When CuGaOTe (P4/nmm) is calculated with r2SCAN, the energy of formation is -0.64 eV/atom.

When Fe3Al3Si (R-3m) is calculated with PBEsol, the density of states within about 0.2 eV of the Fermi level is 0.791 states/eV per atom, the shear modulus (Hill average) is 112.1 GPa, the Young's modulus (Hill average) is 278.0 GPa, the elastic constant C11 is 342.7 GPa, the elastic constant C12 is 109.6 GPa and the elastic constant C13 is 95.28 GPa.

We ran PBEsol on TiFe2Cd (P4/mmm) (remark: doubtful) and found that its bulk modulus is 162 GPa.

When WPt7 (I4/mmm) is calculated with GFN1-xTB (tight binding), the volume is 17.2 Å³/atom.

When MoGaOF2 (P4/mmm) is calculated with SevenNet-l3i5 (machine-learned potential), the volume is 15.7 Å³/atom.

When Y2RuZnC (P4/mmm) is calculated with PBEsol (remark: without LO-TO splitting), the top optical phonon is 731 cm-1.

When V4ZrC4 (I4/m) is calculated with PET-MAD-S 1.6 (machine-learned potential) (remark: without LO-TO splitting), the top optical phonon is 661 cm-1.

We ran r2SCAN on YAg2Ga2 (I4/mmm) and found that its lattice constant a is 4.266 Å, its lattice constant c is 10.73 Å, its density is 7.551 g/cm³, its mean distance to the nearest neighbour is 2.645 Å, its shortest distance from Ag to its first shell of neighbours is 2.601 Å and its longest distance from Ag to its first shell of neighbours is 2.601 Å.